| compound | space group | method | bulk modulus K [GPa] |
|---|---|---|---|
| La28FePd11 | Cm, No. 8 | r²SCAN | 40 |
| Cu2CoSiO5 | C2/m, No. 12 | r2SCAN+U | 126 |
| Hf6C5N | C2/m, No. 12 | PBEsol | 256 |
| tin oxalate (SnC2O4) | C2/c, No. 15 | r2SCAN+rVV10 | 21 |